* Sn-doped 2H-MoTe2 (P63/mmc) with 4.17% of Mo sites substituted (5.4×10²⁰ cm⁻³), non-SOC calculation, bulk layered phase, ordered array of charge-neutral dopants, undoped lattice constants from r2SCAN+rVV10: r²SCAN on r²SCAN+rVV10 geometries (remark: not checked against measurements) conduction valley energy at K relative to the CB edge, undoped host 0.139 eV, change on doping in the energy of the conduction valley at K relative to the band edge 0.003 eV, E_v − E_v,K (undoped host) 0.071 eV